Simulation summary

## BeMgSe₂ (Cm, no. 8)
HSE results
computed band gap: 3.7 eV

## MnLiCsTe₂ (I-4m2, no. 119)
HSE results
computed band gap: 2.8 eV

## Pu₂CrNaN₄ (Cmcm, no. 63)
HSE results
computed band gap: 0.0 eV

## ordered Ba₂AsBr₀.₅Cl₀.₅ (P2/m, no. 10)
r2SCAN+rVV10 results
computed band gap: 1.3 eV

## Ni₂Mg₃Si₄ (C2/m, no. 12)
r²SCAN results
computed band gap: 0.0 eV

## Th3AuC (Cmcm)
r²SCAN results
computed band gap: 0.0 eV

## SnIn₆Mg₂ (P-1, no. 2)
r²SCAN results
computed band gap: 0.0 eV

## C₁₄H₁₈N₄O₃ (P-1, no. 2)
HSE results
computed band gap: 4.3 eV